Crystal	Case	Theory	Remark	Total electron-impact ionization cross section at 70 eV [Å²]	Total electron-impact ionization cross section at 100 eV [Å²]	Total electron-impact ionization cross section at 200 eV [Å²]	Total electron-impact ionization cross section at 500 eV [Å²]	Total electron-impact ionization cross section at 1000 eV [Å²]
gaseous AuMe(N2)	name: (dinitrogen)(methyl)gold	binary-encounter-Bethe (BEB) theory on G0W0 levels//ωB97X-D3(BJ)	not checked against measurements	13.2	13.0	10.6	6.40	3.92